First-principles data

[r2SCAN molecular dynamics] α-cristobalite SiO2(101) with 4.9 ≡Si–OH per nm² and 1.2 added HF per nm², recoil ejection of H2O from the surface, kick along the outward normal to the group H2O as a whole, which has no covalent bonds to the surface and whose H lies 0.12 Å below the highest atom, 1.63 nm² cell at 0 K, one trajectory after a recoil of 0.8522 eV (remark: may be off, as the trajectory didn't conserve energy well): height gain of the H2O after 17.8 fs = 0.52 angstrom, height gain of the H2O after 37.3 fs = 1.03 angstrom, height gain of the H2O after 59.8 fs = 1.51 angstrom, height gain of the H2O after 88.3 fs = 2.02 angstrom